crystal, system, functional, net spin on all the Cu atoms [electrons], net spin on all the Hf atoms [electrons], net spin on all the La atoms [electrons], net spin on all the O atoms [electrons]
m-HfO2, "(Cu_i + La_Hf) complex, +1 charge state, S = 1/2, symmetry close to C1", PBEsol on HSE06 geometries, 0.50, 0.00, 0.00, 0.50